| Compound | Space group | System | Functional | Remark | Surface energy [J/m2] |
|---|---|---|---|---|---|
| monoclinic Ga₃Al₂P₅ (100) | C2, No. 5 | 12.9 Å film | PET-OMat-S (machine-learned potential) | - | 1.22 |
| orthorhombic VCr (010) | Cmmm, No. 65 | 6.2 Å film | r2SCAN+rVV10 | doubtful: it includes the strain energy of another functional's geometry | 3.37 |
| rhombohedral FeRh₄Si₂ (10-11) | R-3m, No. 166 | 3.5 Å film | PET-OMat-S (machine-learned potential) | - | 1.94 |
| CaAuIn | Pnma | (100) surface, 7.3 Å film | HSE06 | doubtful: it includes the strain energy of another functional's geometry | 0.89 |